First-principles data

HSE06 predicts that V2Cu in P-3m1 has a DOS near EF (about ±0.2 eV) of 0.619 states/eV per atom. HSE06 gives tetragonal CoFe4Pd3 in P4/mmm (remark: doubtful: it relaxed to a cell whose proportions differ from the given one's by over 8%) a DOS near EF (about ±0.2 eV) of 0.291 states/eV per atom, a spin polarization around the Fermi energy of -32.90 % and a maximum local spin moment of 3.536 Bohr magnetons. rMS-RPBEl predicts that tetragonal MoNi2W in P4/mmm (on the lattice of WMoRu2) has a DOS near EF (about ±0.2 eV) of 1.079 states/eV per atom and an average Fermi velocity of 3.307 10⁵ m/s. LDA gives Y2ZrIr3 in P4/mmm (-1% biaxial strain in the (001) plane) (remark: doubtful) a DOS near EF (about ±0.2 eV) of 0.441 states/eV per atom. r2SCAN predicts that trigonal GeS3Sn in P-31m has a DOS near EF (about ±0.2 eV) of 0.431 states/eV per atom. HSE06 predicts that tetragonal Cu2MgY2 in P4/mbm has a DOS near EF (about ±0.2 eV) of 0.914 states/eV per atom. TASK predicts that tetragonal C4Co4PbSr in I422 has a DOS near EF (about ±0.2 eV) of 0.449 states/eV per atom. LDA predicts that tetragonal FePtTi2 in P4/mmm has a DOS near EF (about ±0.2 eV) of 0.894 states/eV per atom and an average Fermi velocity of 2.819 10⁵ m/s.